First-principles data

YLuAu6 (space group Pmm2), +1.5% uniaxial strain along [001], other dimensions held
functional: r2SCAN-L
density of states N(E) averaged over approximately E_F ± 0.2 eV: 0.331 states/eV per atom

trigonal barium nitride (space group P-3m1)
functional: hybrid DFT (HSE06)
density of states N(E) averaged over approximately E_F ± 0.2 eV: 0.492 states/eV per atom